Calculated properties

1. Sr3WO6 [P21/c], (10-2) surface: r2SCAN surface energy σ 1.03 J/m^2
2. RbNbSBr4 [P4/n, no. 85], (110) surface plane: r2SCAN surface energy σ 0.05 J/m^2
3. SrPdCd4 [Pmma, no. 51], (211) surface plane: r2SCAN surface energy σ 0.70 J/m^2
4. Cu5Au3 [Cmmm, no. 65], (010) surface plane: RPBE surface energy σ 0.98 J/m^2
5. ordered Cu2Hg0.6Zn0.4SnS4 [C2, no. 5], (31-2) surface plane: r2SCAN (remark: may be polar) surface energy σ 0.47 J/m^2
6. VNi15Ge4 [P4/mmm, no. 123], (113) surface plane, without spin polarization: r2SCAN surface energy σ 2.13 J/m^2
7. MnFe3 [P4/mmm, no. 123], (100) surface plane: r2SCAN surface energy σ 2.16 J/m^2
8. HfRhCu2 [F-43m, no. 216], (331) surface plane: r²SCAN+rVV10 surface energy σ 2.06 J/m^2